Within r2SCAN meta-GGA, Cu4AlInS6 (Cm) (-2% uniaxial strain along [001]) is found to have a DOS within ~0.4 eV of E_F of 0.513 states/eV per atom, a total energy per atom referenced to zero strain of 1.833 meV per atom and a σ (uniaxial, tension positive) of -1.530 GPa.